First-principles data

CdIn₂SnO₆ [P-6m2, hexagonal] by r2SCAN meta-GGA => density of states within about 0.2 eV of the Fermi level 0.088 states/eV per atom
La₂Ti₂O₅S [P4/mmm, tetragonal] by SCAN => density of states within about 0.2 eV of the Fermi level 0.367 states/eV per atom
Pd4GeSi [C2/m], at 6 GPa by LDA (VWN) => density of states within about 0.2 eV of the Fermi level 0.347 states/eV per atom
GaSbTe₃, ultrathin sheet by r2SCAN meta-GGA => density of states within about 0.2 eV of the Fermi level 0.316 states/eV per atom
CdCoO₃ [P4/mmm, tetragonal], at 8 GPa by PBE+U => density of states within about 0.2 eV of the Fermi level 0.481 states/eV per atom, spin polarisation near the Fermi level -65.82 %, largest spin moment on one atom 1.911 μB
MnBi [P63/mmc] by GGA-PBE => density of states within about 0.2 eV of the Fermi level 0.488 states/eV per atom, mean Fermi velocity 5.440 10⁵ m/s, spin polarisation near the Fermi level 5.80 %, largest spin moment on one atom 3.414 μB [measured: ordered moment = 3.95 μB (NiAs type, for Mn, neutron diffraction)]
CuCoSeTe [R3m] by GGA-PBE => density of states within about 0.2 eV of the Fermi level 0.678 states/eV per atom, mean Fermi velocity 3.551 10⁵ m/s
AuAg₇InSn [Pm, monoclinic] by DFT-LDA => density of states within about 0.2 eV of the Fermi level 0.310 states/eV per atom
WRuIrCo [Pmmm, orthorhombic] by GGA-PBEsol => density of states within about 0.2 eV of the Fermi level 0.517 states/eV per atom, mean Fermi velocity 4.760 10⁵ m/s, shear modulus (Hill average) 204.5 GPa, Young's modulus (Hill average) 512.2 GPa, Poisson's ratio (Hill average) 0.252, longitudinal speed of sound in a polycrystal 6.057 km/s
HfMoSi₂C₄ [P3m1, trigonal], -3% biaxial strain in the (0001) plane by r2SCAN meta-GGA (remark: doubtful) => density of states within about 0.2 eV of the Fermi level 0.246 states/eV per atom
TaNbMo [P3m1], on the lattice of TaWMo by WC+SOC => density of states within about 0.2 eV of the Fermi level 0.891 states/eV per atom, mean Fermi velocity 4.880 10⁵ m/s
CsCl-type MgSc by GGA-PBEsol => density of states within about 0.2 eV of the Fermi level 1.214 states/eV per atom, mean Fermi velocity 3.086 10⁵ m/s